First-principles data

Task: estimate the DFT (r2SCAN) result for an In atom (bonded to 5 O; 3.60 Å from the defect) at an O vacancy holding two H (charge 0; as two H on metals; the missing O was bonded to 2 In, 1 Ga and 1 Zn; nearest metals Ga at 2.1 Å, In at 2.2 Å, Zn at 2.3 Å, In at 2.5 Å and Zn at 3.2 Å) in InGaZnO4 (amorphous) (remark: not checked against measurements; a learned potential made the glass; with the core hole its sign may differ).
Answer: In 1s binding energy shift in the initial-state approximation, relative to the In mean in the pristine film 0.51 eV and ΔE_B(In 1s, initial state) with respect to the same site in the defect-free cell -0.07 eV